DFT results

Q: What does rev-vdW-DF2 give for O3 adsorbed on Rh(111) already carrying 2.0 CH2CHCH2 adsorbates per square nanometre (surface cell area 1.01 nm²) (remark: a stray imaginary mode, so a lower structure may lie near; an adsorbed state may be short-lived; it may split as it lands)?
A: The net Bader charge of the adsorbate is -0.94 e, the work-function difference between the surface with and without the adsorbate is 0.34 eV and the highest harmonic wavenumber of the adsorbate is 630 1/cm.

Task: estimate the r²SCAN result for Hf0.5Zr0.5O2 in the tetragonal P42/nmc structure with Ga replacing 6.25% of the cations, charge-balanced by vacancies on 1.56% of the O sites (epitaxial constraint: polar phase (001), biaxial strain 0%, orientation of lowest energy for this phase, 1 SQS, Hf15Zr15Ga2O63) (remark: the same calculation in r2SCAN+rVV10 missed its lab check; the tetragonal cell is distorted, and is tetragonal only on average).
Answer: film energy relative to the polar orthorhombic phase (Pca2_1) film 17.1 meV per formula unit

Q: What does r²SCAN give for the arsenic dangling bond (backed by two gallium atoms and one indium atom) with added hydrogen near the interface of In0.5Ga0.5As(110) with Al2O3 (1.0-Å depth in In0.5Ga0.5As relative to interface 2, where the lower (110) face of In0.5Ga0.5As meets Al2O3) (remark: one site in one model; this method missed its lab check)?
A: The bond length As-H (q = 0) is 1.515 angstrom, the harmonic As-H stretch wavenumber, charge state 0 is 2173 1/cm, the anharmonic arsenic-hydrogen stretching wavenumber, charge 0 is 2092 1/cm, the harmonic As–²H stretching frequency, charge state 0 is 1547 1/cm and the anharmonic As-D LVM wavenumber, q = 0 is 1506 1/cm.

Task: estimate the scalar-relativistic MP2 result for a two-atom system of uncharged Ag and Pb in free space (lowest state found, impact parameter b = 0, vs. E_cm) (remark: not checked against measurements).
Answer: distance of closest approach r_0 at E = 300 eV 1.021 angstrom

Q: What does rev-vdW-DF2 give for MoF5* → MoF4* + F* on Mo(110) precovered with 23.2 B/nm² (surface cell area 1.12 nm²) (remark: this method puts whole depositions too far uphill; a ligand has nearly left the adsorbed molecule; an adsorbed state may be short-lived)?
A: The energy change of the surface reaction, each species adsorbed on its own is -1.30 eV.

Task: estimate the r2SCAN+rVV10 on rescaled r2SCAN geometries result for the V_Al–Cl complex in PtAl2 [Fm-3m, no. 225] (Cl with 4 Pt and 6 Al neighbors) (remark: not checked against measurements; a lower, broken-up form of the interstitial isn't counted).
Answer: interstitial Cl–vacancy binding energy without zero-point correction (positive = attractive) 2.63 eV and energy released when the vacancy captures an interstitial Cl atom (positive if exothermic, with r²SCAN zero-point correction) 2.63 eV

Task: estimate the LAK on r2SCAN geometries result for an O atom (bonded to 3 Ga; 3.99 Å from the defect) at interstitial H (charge -1; as a hydroxyl; nearest metals Ga at 2.6 Å, Ga at 2.6 Å, Ga at 2.8 Å, Ga at 2.9 Å and Ga at 3.1 Å) in amorphous-phase Ga2O3 (remark: such values missed their lab check; a learned potential made the glass; metals trap two of the electrons, and in HSE06 such forms are almost never as stable as charge +1; includes a lasting rearrangement of the glass).
Answer: ¹⁷O C_Q 4.51 MHz

Task: estimate the HSE06 on r2SCAN geometries result for an In atom (bonded to 6 O; 2.60 Å from the defect) at interstitial H (charge +1; as a hydroxyl; nearest metals Ga at 2.5 Å, In at 2.6 Å, In at 2.8 Å, Zn at 2.8 Å and Ga at 2.8 Å) in amorphous-phase InGaZnO4 (remark: such values missed their lab check, which had only other elements; a learned potential made the glass).
Answer: ¹¹⁵In quadrupolar coupling constant C_Q 170 MHz

Task: estimate the r2SCAN+rVV10//rev-vdW-DF2 result for the surface reaction CH2CHCHCH2O(ads) + O(ads) → CH2CHCCH2O(ads) + OH(ads) on Ru(10-15) (remark: not checked against measurements).
Answer: energy change of the surface reaction, each species adsorbed on its own 0.26 eV

Task: estimate the rev-vdW-DF2 result for the band of the torsion of OH bonded to Mo (one mode per cell) at the reacting site after the step O-MoCl4* + H2O → O-MoCl3(OH)* + HCl (earlier: MoCl5 binds at O-H and loses Cl as HCl) on hydroxylated α-cristobalite SiO2(101) (single silanols, 4.9 OH/nm²) (cell area 1.6 nm²) (remark: such values missed their lab check in r2SCAN+rVV10; the product may have lower forms; less sure, as it couples to atoms that were held).
Answer: ω_harm 765 1/cm

Task: estimate the ωB97M-V//ωB97X-D3(BJ) result for e + RhBr → Rh+ + Br- + e (ion-pair production, gas phase) (remark: not checked against measurements; an atom's spin-orbit lowering may be too small).
Answer: reaction threshold energy from thermochemistry at 0 K 7.08 eV

Task: estimate the DD-PBE0 on HSE06 geometries result for P_{Al} in alpha-Al2O3 (charge +1, spin 1/2, about C3 symmetry, nucleus: Al with 6 O at 1.82 to 2.11 Å, 3.42 Å from the atom with the most spin, mean of 3 alike) (remark: this charge is never the stable one).
Answer: e²qQ/h of ²⁷Al 4.84 MHz and Voronoi spin population of the atom 0.003 electrons